First-principles data

[HSE06+D3(BJ)//r2SCAN+rVV10] Rh_n (n = 4) on a fluorinated α-Al2O3(0001) slab with 15.3 bridging F per nm², lowest total energy among the structures sampled, no cluster-surface reaction (remark: the same calculation in r2SCAN+rVV10 missed its lab check): binding energy per atom against isolated adatoms (positive if bound) = 1.67 eV, binding energy per atom against free atoms (positive if bound) = 2.02 eV, energy to split into adsorbed clusters of 2 and 2 atoms = 3.61 eV
[r2SCAN+rVV10] cluster of 5 Pt atoms on the clean (100) surface of distorted cubic TaN, lowest total energy among the structures sampled, no cluster-surface reaction (remark: this method missed its lab check; the program warned about an electronic state; the slab's magnetism may be an artefact; a soft, vacancy-free slab, unlike the real crystal): binding energy per atom against isolated adatoms (positive if bound) = 0.69 eV
[r2SCAN+rVV10] Rh_5 on clean Ti-terminated TiN(111), lowest total energy among the structures sampled, no cluster-surface reaction (remark: this method missed its lab check; a larger cell may hold a lower, longer shape; the program warned about an electronic state; the slab's magnetism may be an artefact): binding energy per atom against isolated adatoms (positive if bound) = 0.24 eV, energy to detach one atom as an isolated adatom = 0.34 eV
[r2SCAN+rVV10] Au_2 on clean W-terminated WC(0001), lowest total energy among the structures sampled, no cluster-surface reaction (remark: this method missed its lab check): binding energy per atom against isolated adatoms (positive if bound) = -0.04 eV, energy to detach one atom as an isolated adatom = -0.08 eV, energy per atom relative to the bulk metal = -0.30 eV, binding energy per atom against free atoms (positive if bound) = 4.12 eV
[DFT (PBEsol)] Ti_5 on low-temperature (α) cristobalite SiO2(101), 4.9 F·nm⁻², lowest total energy among the structures sampled, no cluster-surface reaction (remark: the same calculation in r2SCAN+rVV10 missed its lab check; rests on an intact structure that is metastable against reacting with the surface; a cluster changed between flat and heaped in this method; its magnetic state differs between methods; the flat form isn't level): binding energy per atom against isolated adatoms (positive if bound) = 3.35 eV, energy per atom relative to the bulk metal = 2.24 eV, binding energy per atom against free atoms (positive if bound) = 3.58 eV, energy to split into adsorbed clusters of 3 and 2 atoms = 3.52 eV
[DFT (PBEsol)] supported cluster of 2 iridium atoms on bare β-Si3N4(0001), lowest total energy among the structures sampled, no cluster-surface reaction (remark: the same calculation in r2SCAN+rVV10 missed its lab check; the surface is metastable, as it has a lower form): binding energy per atom against isolated adatoms (positive if bound) = 0.33 eV, energy to detach one atom as an isolated adatom = 0.65 eV, energy per atom relative to the bulk metal = 1.19 eV, binding energy per atom against free atoms (positive if bound) = 7.19 eV
[rev-vdW-DF2] a 6-atom Ir cluster on Si(111), with one CH3 on each top Si atom, lowest form found, unreacted with the surface (remark: the same calculation in r2SCAN+rVV10 missed its lab check; may include a change of the surface itself; an atom lies within the surface; includes the cost of raising sunken adatoms to the surface; a larger cell may hold a lower, longer shape; rests on an intact structure that is metastable against reacting with the surface): binding energy per atom against isolated adatoms (positive if bound) = 0.57 eV, energy to detach one atom as an isolated adatom = 1.98 eV
[rev-vdW-DF2] a 2-atom Fe cluster on monolayer WSe2, lowest form found, unreacted with the surface (remark: the same calculation in r2SCAN+rVV10 missed its lab check; rests on an intact structure that is metastable against reacting with the surface): binding energy per atom against isolated adatoms (positive if bound) = 0.42 eV, energy to detach one atom as an isolated adatom = 0.85 eV, energy per atom relative to the bulk metal = 3.06 eV, binding energy per atom against free atoms (positive if bound) = 1.97 eV
[r2SCAN+rVV10] a 5-atom Ag cluster on Al(111), lowest form found, unreacted with the surface (remark: this method missed its lab check): binding energy per atom against isolated adatoms (positive if bound) = 0.36 eV, energy to detach one atom as an isolated adatom = 0.57 eV, energy per atom relative to the bulk metal = 0.42 eV, binding energy per atom against free atoms (positive if bound) = 2.75 eV, energy to split into adsorbed clusters of 3 and 2 atoms = 0.67 eV
[HSE06+D3(BJ)//r2SCAN+rVV10] a 2-atom W cluster on monolayer h-BN, lowest form found, unreacted with the surface (remark: the same calculation in r2SCAN+rVV10 missed its lab check; the flat form isn't level): binding energy per atom against isolated adatoms (positive if bound) = 1.74 eV, energy to detach one atom as an isolated adatom = 3.47 eV, binding energy per atom against free atoms (positive if bound) = 2.18 eV
[RPBE] Ta3 cluster on Cu(111), lowest total energy among the structures sampled, no cluster-surface reaction (remark: the same calculation in r2SCAN+rVV10 missed its lab check; rests on an intact structure that is metastable against reacting with the surface): binding energy per atom against isolated adatoms (positive if bound) = 1.88 eV, energy to detach one atom as an isolated adatom = 3.22 eV, energy per atom relative to the bulk metal = 2.26 eV, binding energy per atom against free atoms (positive if bound) = 5.22 eV
[HSE06+D3(BJ)//r2SCAN+rVV10] Cu_2 cluster on a 1T-HfS2 monolayer, lowest total energy among the structures sampled, no cluster-surface reaction (remark: the same calculation in r2SCAN+rVV10 missed its lab check; the program warned about an electronic state): binding energy per atom against isolated adatoms (positive if bound) = -0.29 eV, energy to detach one atom as an isolated adatom = -0.58 eV, binding energy per atom against free atoms (positive if bound) = 2.14 eV
[r2SCAN+rVV10] Ru_4 on β-Mo2N-structured tetragonal W2N(001), bare surface, lowest total energy among the structures sampled, no cluster-surface reaction (remark: this method missed its lab check; rests on an intact structure that is metastable against reacting with the surface; the slab's magnetism may be an artefact; the surface is metastable, as it has a lower form): binding energy per atom against isolated adatoms (positive if bound) = 0.18 eV, energy to detach one atom as an isolated adatom = 0.47 eV, energy per atom relative to the bulk metal = 0.86 eV, binding energy per atom against free atoms (positive if bound) = 5.81 eV, energy to split into adsorbed clusters of 2 and 2 atoms = 1.14 eV
[HSE06+D3(BJ)//r2SCAN+rVV10] adsorbed nickel cluster of 2 atoms on single-layer WS2, lowest total energy among the structures sampled, no cluster-surface reaction (remark: the same calculation in r2SCAN+rVV10 missed its lab check; the program warned about an electronic state): binding energy per atom against isolated adatoms (positive if bound) = 0.02 eV, energy to detach one atom as an isolated adatom = 0.03 eV, binding energy per atom against free atoms (positive if bound) = 2.22 eV
[RPBE] ZrN(100)-supported In_2 cluster (bare support), lowest total energy among the structures sampled, no cluster-surface reaction (remark: the same calculation in r2SCAN+rVV10 missed its lab check): binding energy per atom against isolated adatoms (positive if bound) = 0.29 eV, energy to detach one atom as an isolated adatom = 0.57 eV, binding energy per atom against free atoms (positive if bound) = 1.89 eV
[r2SCAN+rVV10] clean m-HfO2(-111) surface with an adsorbed Pd_6 cluster, lowest total energy among the structures sampled, no cluster-surface reaction (remark: this method missed its lab check; rests on an intact structure that is metastable against reacting with the surface): binding energy per atom against isolated adatoms (positive if bound) = 0.73 eV, energy to detach one atom as an isolated adatom = 0.73 eV, binding energy per atom against free atoms (positive if bound) = 3.10 eV, energy to split into adsorbed clusters of 4 and 2 atoms = 1.50 eV, energy to split into adsorbed clusters of 3 and 3 atoms = 1.93 eV